DFT results

Calculations on Ta2NbP [Cmcm, no. 63] with DFT (PBEsol) yield an elastic Debye temperature of 368.4 K.
Calculations on a freestanding sheet of Mo4S5Se2Te [Pm, no. 6] (3 layers) with HSE06+D3 yield a calculated smallest direct gap of 1.076 eV.
Calculations on neutral Al on the Fe site in FeAl2 [Fd-3m, no. 227] (24-atom cell, Al-rich) with LAK (remark: doubtful: it includes the strain energy of another functional's geometry) yield a formation energy of 0.26 eV.
With r2SCAN-L, we obtain for Ta substituting for Hf (15-fold site) in Hf2Ni12P7 [P-6] (1 in 4) (remark: doubtful: it includes the strain energy of another functional's geometry) a substitution energy of 1.58 eV.
Calculations on the Ti3SiO(110) surface [Cmcm, no. 63] (6.0 Å film) with r2SCAN meta-GGA yield a work function of 3.55 eV.
With r2SCAN meta-GGA, we obtain for Ta3NbSe3S3 [Pm, no. 6] a bulk modulus of 77 GPa.
With HSE06 hybrid DFT, we obtain for La2Ag2O5 [C2/m, no. 12] a calculated band gap of 0.00 eV.
Calculations on Cd substituting for Y (next to 1 Sn and 5 Te) in Y4SnTe4 [C2/m] (4.17% Cd) with DFT (PBEsol) yield a density of states within about 0.4 eV of the Fermi level of 0.203 states/eV per atom.
With DFT (PBEsol), we obtain for Zr2S [P-3m1, no. 164] a density of states within about 0.4 eV of the Fermi level of 0.560 states/eV per atom.
With EAM (force field), we obtain for TiAgAl2 [I-4m2, no. 119] (remark: doubtful: it relaxed to a cell whose proportions differ from the given one's by over 8%) a lowest optical phonon at the zone centre (negative if imaginary) of 136.8 cm⁻¹.
With r2SCAN meta-GGA, we obtain for a substitutional Cu impurity at the Ni site in HfNbNiGe2 [C2/m, no. 12] (1 in 6) a lattice constant a of 9.698 Å, a lattice constant b of 3.884 Å, a lattice constant c of 9.486 Å, a mean distance from the doped site to its 4 nearest neighbours of 2.386 Å and a change in volume per atom of 0.354 %.
Calculations on a neutral Zn vacancy (site 1 of 4) in ZnO [R3m, no. 160] (32-atom cell, O-rich) with MACE-MPA-0 (machine-learned potential) yield a formation energy of 1.47 eV.
With r2SCAN meta-GGA, we obtain for the Cu2CdSiS2Se2(110) surface [Fmm2, no. 42] (8.3 Å film) an electron affinity of 5.08 eV.
Calculations on ZnCd5Se3S3 [Pm, no. 6] with HLE17 yield an electron effective mass of 0.18 m_e.
Calculations on a (100)-oriented film of LuZnSn2 (about 8 Å thick, with Sc for the outermost Lu) with r2SCAN meta-GGA yield a work function of 4.16 eV.
Calculations on a substitutional Cd impurity at the Zn site in Pd9Cu2Zn [P4/mmm, no. 123] (1 in 4) with HSE06 hybrid DFT yield a substitution energy of 0.29 eV.
With r2SCAN meta-GGA, we obtain for the (11-20) surface of TiAgIn [P63/mmc] (7.0 Å film) a density of states within about 0.2 eV of the Fermi level of 0.994 states/eV per atom.
With MACE-MPA-0 (machine-learned potential), we obtain for CaZnGe [P-6m2, no. 187] an elastic constant C44 of 30.22 GPa, a Poisson's ratio (Hill average) of 0.231, a longitudinal speed of sound in a polycrystal of 4.429 km/s, a transverse speed of sound in a polycrystal of 2.621 km/s and an elastic Debye temperature of 307.6 K.
With r2SCAN+SOC, we obtain for a substitutional Cl impurity at the Te site (next to 1 Hg and 3 Zn) in BeHg3Zn2Te6 [Cm, no. 8] (1 in 18) (remark: doubtful: it includes the strain energy of another functional's geometry) a substitution energy of 0.16 eV.
With SevenNet-l3i5 (machine-learned potential), we obtain for Nb8Pt [I4/mmm, no. 139] (remark: without LO-TO splitting) a highest zone-center phonon of 187 cm-1.
Calculations on Ba2SrMg [P4mm, no. 99] with rVV10 yield a density of states within about 0.4 eV of the Fermi level of 1.373 states/eV per atom.
Calculations on a substitutional I impurity at the S site (next to 4 Cu) in NaCu4S4 [P-3m1, no. 164] (6.25% I) with DFT-LDA yield a density of states within about 0.4 eV of the Fermi level of 0.248 states/eV per atom.
With HSE06 hybrid DFT, we obtain for Sb substituting for S (site 2 of 3) in CaPS3 [P21/c] (1 in 24) a calculated widest gap near the Fermi level of 1.832 eV, a calculated gap between filled and empty levels of 1.099 eV and a net spin moment of the cell of 1 μB.
Calculations on the WNi2(110) surface [Immm, no. 71] (6.4 Å film) with HISS (remark: doubtful: it includes the strain energy of another functional's geometry) yield a surface energy of 2.89 J/m2.
With r2SCAN meta-GGA, we obtain for a neutral Cd vacancy (site 2 of 3) in Cd3HgTe4 [P3m1, no. 156] (32-atom cell, from the pure elements) a formation energy of 2.72 eV.
With r2SCAN meta-GGA, we obtain for the neutral O self-interstitial in Ti6Ga2O [Fm-3m, no. 225] (36-atom cell) a largest shift of a host atom of 0.226 Å.
With DFT (PBEsol), we obtain for a substitutional W impurity at the Mo site (site 2 of 3) in Hf3Nb2Mo3C4 [P3m1, no. 156] (1 in 12) a density of states within about 0.4 eV of the Fermi level of 0.685 states/eV per atom.
With DFT-LDA, we obtain for a sheet of GeAsSe [C2/m] (3 layers) an electron affinity of 4.33 eV.
Calculations on the (10-10) surface of Mg5Cu [P-62m] (18.4 Å film) with rVV10 yield a density of states within about 0.2 eV of the Fermi level of 0.406 states/eV per atom.
Calculations on TaTi5C4Si2 [P-3m1, no. 164] with HSE12s yield a density of states within about 0.4 eV of the Fermi level of 0.264 states/eV per atom.
Calculations on Sc5BiTe4 [Immm, no. 71] with HSE06 hybrid DFT yield a density of states within about 0.4 eV of the Fermi level of 0.563 states/eV per atom.
Calculations on the (10-10) surface of RhIn2 [P-62m] (19.2 Å film) with N12 yield a work function of 3.92 eV.